Calculated properties

formula, method, remark, calculated band gap [eV]
Tm2MgSe4 spinel, hybrid DFT (HSE06), 4f levels left out, 2.23